DFT results

PBE run on trigonal Al2NP in #156, (11-20) facet, thickness t = 5.2 Å finished: mean nearest-neighbour distance = 1.975 Å, film thickness measured between the outermost atomic centers = 4.352 Å, shortest interatomic contact = 1.815 Å
PBE run on monoclinic CHf2N in #12, neutral V_Hf defect (site 2 of 3), vs. pure elements, 24 atoms/cell finished: formation energy E_f = 6.0 eV
SevenNet-l3i5 (machine-learned potential) run on tetragonal Ge2Ni2Sr in #139, (100) facet, thickness t = 6.2 Å finished: surface energy = 0.8 J/m²
r2SCAN run on cubic ordered KI0.75Cl0.25 in #229 finished: average ε_∞ = 2.913, isotropically averaged refractive index n(λ → ∞) = 1.707, optical birefringence (extraordinary minus ordinary) = 0.000
vdW-DF-cx run on Hg2PI in R3m, sheet, 3 layers (remark: doubtful) finished: WF = 3.5 eV
mBJ run on monoclinic ordered GeS0.5Se1.5 in #5, As_Se defect (site 1 of 2), As doping level: 16.7% finished: net spin magnetic moment per cell = 1 μ_B, maximum atom-resolved spin moment = 0.412 μ_B
PBEsol run on CoSi2 in R-3m, neutral Si interstitial, under -2.25% of biaxial strain in the (111) plane, 24-atom cell finished: largest displacement of a host atom = 1.964 Å
PBEsol run on cubic Mn3NZn in #221 finished: density of states within about 0.4 eV of the Fermi energy = 0.923 states/eV per atom, spin polarization ratio near the Fermi energy = -13.42 %, maximum atom-resolved spin moment = 1.293 μ_B [experimental value: Mn3NZn (phase not stated): ordered moment 0.61 μB (for Mn, 4.2 K, first of two Mn sublattices, neutron diffraction)]